DFT results

LiCuZrS3 (Cmcm, no. 63) (+0.75% (001) biaxial strain) was studied in DFT (PBEsol), where its calculated direct gap Eg,dir equals 0.487 eV.

TiSiC2 (P-4m2, no. 115) was studied in DFT (PBEsol), where its calculated direct gap Eg,dir equals 0.364 eV.